Computed values

## Ta8C7 (Fm-3m)
r²SCAN results
crystal density: 14.53 g/cm3
energy relative to the most stable decomposition products: 32 meV atom⁻¹
cohesive energy (E_coh): 8.43 eV/atom
DOS at EF: 0.34 per eV per atom

## Ca3In2P4 (Pnnm)
r²SCAN results
crystal density: 3.65 g/cm3
energy relative to the most stable decomposition products: -11 meV atom⁻¹
cohesive energy (E_coh): 3.76 eV/atom

## Cr8PaSn8As7O48 (C2)
r2SCAN+U results
crystal density: 6.28 g/cm3

## Zr4GeTa2O14 (C2/c)
r²SCAN results
crystal density: 6.65 g/cm3
energy relative to the most stable decomposition products: 32 meV atom⁻¹
cohesive energy (E_coh): 7.19 eV/atom

## LaNiGe2 (Cmcm)
r²SCAN results
crystal density: 7.36 g/cm3
energy relative to the most stable decomposition products: -47 meV atom⁻¹
cohesive energy (E_coh): 4.89 eV/atom
DOS at EF: 0.45 per eV per atom

## zirconium silicon telluride (ZrSiTe) (P4/nmm)
r²SCAN results
crystal density: 5.87 g/cm3
cohesive energy (E_coh): 5.11 eV/atom
DOS at EF: 0.228 per eV per atom
experimental value: density = 6.309 g/cm³ (tetragonal, X-ray density from lattice parameters)

## HfOI2 (Immm)
r²SCAN results
crystal density: 6.10 g/cm3
energy relative to the most stable decomposition products: 178 meV atom⁻¹
cohesive energy (E_coh): 4.83 eV/atom

## CrRh2Ir4 (C2/m)
r²SCAN results
crystal density: 17.56 g/cm3
cohesive energy (E_coh): 6.22 eV/atom
DOS at EF: 0.901 per eV per atom

## AgZnInO3 (R3m)
r²SCAN results
crystal density: 6.76 g/cm3
energy relative to the most stable decomposition products: -3 meV atom⁻¹
cohesive energy (E_coh): 3.90 eV/atom

## CsSc8Ge2S8 (P2/m)
r²SCAN results
crystal density: 3.43 g/cm3
energy relative to the most stable decomposition products: 43 meV atom⁻¹
cohesive energy (E_coh): 5.24 eV/atom
DOS at EF: 0.17 per eV per atom

## SrSn2Bi (Cmcm)
r2SCAN+rVV10 results
crystal density: 7.14 g/cm3
energy relative to the most stable decomposition products: 64 meV atom⁻¹
cohesive energy (E_coh): 3.27 eV/atom
DOS at EF: 0.38 per eV per atom

## NaZn7Ge8As15Se (P1)
r²SCAN results
crystal density: 5.11 g/cm3
energy relative to the most stable decomposition products: 55 meV atom⁻¹
cohesive energy (E_coh): 2.97 eV/atom

## MnFeGe (P-62m)
r²SCAN results
crystal density: 7.74 g/cm3
cohesive energy (E_coh): 4.05 eV/atom
DOS at EF: 0.606 per eV per atom

## hexagonal Y3Ge5 (P-62c)
r²SCAN results
crystal density: 6.09 g/cm3
cohesive energy (E_coh): 4.74 eV/atom
DOS at EF: 0.222 per eV per atom

## trizinc tellurate (Zn3TeO6) (R-3)
r²SCAN results
crystal density: 6.22 g/cm3
energy relative to the most stable decomposition products: 30 meV atom⁻¹
cohesive energy (E_coh): 3.82 eV/atom

## Sr3Ag2As3 (C2/c)
r²SCAN results
crystal density: 5.42 g/cm3
energy relative to the most stable decomposition products: 50 meV atom⁻¹
cohesive energy (E_coh): 3.43 eV/atom
DOS at EF: 0.31 per eV per atom

## GdPaSn2V8O28 (P-1)
r²SCAN results
crystal density: 3.54 g/cm3
energy relative to the most stable decomposition products: 8 meV atom⁻¹
cohesive energy (E_coh): 5.96 eV/atom

## Hf6ReZn5 (Cmmm)
GGA-PBEsol results
crystal density: 12.67 g/cm3
DOS at EF: 0.47 per eV per atom

## In2Zr7N8 (P-6m2)
r²SCAN results
crystal density: 6.95 g/cm3
cohesive energy (E_coh): 6.51 eV/atom
DOS at EF: 0.169 per eV per atom

## Th2Ni2Bi (P4/mbm)
r²SCAN results
crystal density: 11.80 g/cm3
energy relative to the most stable decomposition products: 18 meV atom⁻¹
cohesive energy (E_coh): 5.23 eV/atom
DOS at EF: 0.61 per eV per atom

## Ba3SrAl8 (R3m)
r²SCAN results
crystal density: 3.94 g/cm3
energy relative to the most stable decomposition products: 55 meV atom⁻¹
cohesive energy (E_coh): 3.30 eV/atom
DOS at EF: 0.49 per eV per atom

## Fe2CoSn3 (Cmmm)
r²SCAN results
crystal density: 7.99 g/cm3
energy relative to the most stable decomposition products: 167 meV atom⁻¹
cohesive energy (E_coh): 3.89 eV/atom
DOS at EF: 0.56 per eV per atom

## Ta4SeS (P4mm)
r2SCAN+rVV10 results
crystal density: 12.93 g/cm3
cohesive energy (E_coh): 7.14 eV/atom
DOS at EF: 0.588 per eV per atom

## Ni4Al7Se2 (R-3m)
r²SCAN results
crystal density: 4.54 g/cm3
energy relative to the most stable decomposition products: 152 meV atom⁻¹
cohesive energy (E_coh): 4.34 eV/atom
DOS at EF: 0.29 per eV per atom

## NaCu31O48 (R3)
r2SCAN+U results
crystal density: 6.05 g/cm3
DOS at EF: 0.193 per eV per atom

## CuHf3V8O24 (P-1)
PBE0 results
crystal density: 4.78 g/cm3
energy relative to the most stable decomposition products: 50 meV atom⁻¹

## CaNiPt4 (Cmmm)
r²SCAN results
crystal density: 14.18 g/cm3
cohesive energy (E_coh): 5.45 eV/atom
DOS at EF: 0.68 per eV per atom

## Ba2Pd3PtTl2In2 (P-4m2)
r²SCAN results
crystal density: 9.35 g/cm3
energy relative to the most stable decomposition products: 28 meV atom⁻¹
cohesive energy (E_coh): 3.71 eV/atom
DOS at EF: 0.56 per eV per atom

## Sm18Si4As17 (R-3m)
r²SCAN results
crystal density: 6.87 g/cm3
energy relative to the most stable decomposition products: 28 meV atom⁻¹
DOS at EF: 0.16 per eV per atom

## Sr4SiTeSe (I212121)
r²SCAN results
crystal density: 4.25 g/cm3
energy relative to the most stable decomposition products: 73 meV atom⁻¹
cohesive energy (E_coh): 3.76 eV/atom

## silver tantalate (AgTaO3) (Pnma)
r²SCAN results
crystal density: 9.23 g/cm3
energy relative to the most stable decomposition products: 0 meV atom⁻¹
cohesive energy (E_coh): 6.07 eV/atom
experimental value: AgTaO3 (perovskite type): density = 9.244 g/cm³ (X-ray cell volume)

## LiWO3 (P-1)
r²SCAN results
crystal density: 7.44 g/cm3
energy relative to the most stable decomposition products: 51 meV atom⁻¹
cohesive energy (E_coh): 5.89 eV/atom